Crystal; Symmetry; Functional; ρ_calc [g/cm3]; Energy relative to the most stable decomposition products [meV atom⁻¹]; Cohesive energy (E_coh) [eV/atom]; DOS at the Fermi level [per eV per atom]
SrIrSi; P4/nmm; r2SCAN+rVV10; 7.16; -10; 5.59; 0.44